We ran r²SCAN on Li2TeF6 (P312) and found that its reciprocal of the direction-averaged inverse hole effective mass is 2.061 m₀. When a free-standing 2D crystal of CrISe (No. 11) (2L) is calculated with r²SCAN, the reciprocal of the direction-averaged inverse hole effective mass is 1.683 m₀ and the maximum local spin moment is 3.223 μB. When Br3LiSn (No. 36) is calculated with vdW-DF2, the reciprocal of the direction-averaged inverse hole effective mass is 4.311 m₀. When GeInTe3 (No. 162) is calculated with r2SCAN+D3(BJ)-ATM (remark: doubtful), the reciprocal of the direction-averaged inverse hole effective mass is 0.300 m₀. We ran rSCAN on AsB5P2Sb2 (No. 1) and found that its reciprocal of the direction-averaged inverse hole effective mass is 0.306 m₀. We ran mBJ on NaCu3ZrSe2S2 (Cmm2) and found that its reciprocal of the direction-averaged inverse hole effective mass is 1.143 m₀. When a free-standing 2D crystal of S2Sb2Te (No. 160) (1-layer) is calculated with rVV10, the reciprocal of the direction-averaged inverse hole effective mass is 0.574 m₀. When Hg4SSe3 (No. 6) is calculated with rev-vdW-DF2, the reciprocal of the direction-averaged inverse hole effective mass is 0.614 m₀ and the maximum zone-centre vibrational frequency of the computational cell is 291.3 1/cm.